DFT (r2SCAN) run on (1 0 0) In4GaAs4Sb surface (#119), 8.6 Å film finished: electron affinity = 4.0 eV
DFT (r2SCAN) run on (0 1 0) Li2UTe3 surface (#12), 12.7 Å film finished: electron affinity = 4.5 eV
rVV10 run on CdSn2O2Br2 (#12), nanosheet, 3 layers finished: electron affinity = 4.0 eV
r²SCAN+D3(BJ) run on Hf2S3Te (#6), nanosheet, 2 layers (remark: doubtful) finished: electron affinity = 5.0 eV
HISS run on (1 1 0) NaCuC2 surface (#123), 7.9 Å film finished: electron affinity = 3.4 eV
DFT (PBEsol) run on (1 0 0) Hg5S3Se2 surface (#5), 18.9 Å film finished: electron affinity = 5.3 eV
DFT (r2SCAN) run on (0 1 0) BiSO3F surface (#11), 3.5 Å film finished: electron affinity = 3.9 eV
DFT (PBEsol) run on (0 1 0) MoGaO3 surface (#15), 9.1 Å film (remark: not the ground state; doubtful: the cell's symmetry or starting geometry may have kept it from a lower structure) finished: electron affinity = 4.3 eV